[ωB97X-D3(BJ)] product complex for the gas-phase ligand-exchange reaction NbH3F2 + SiH4 → NbH4F + SiH3F, multiplicity = 1: Nb-H Mayer bond index for the longer of the additional bonds between the reactant fragments = 0.20, Hirshfeld partial charge summed over the first reactant's atoms = -0.18 e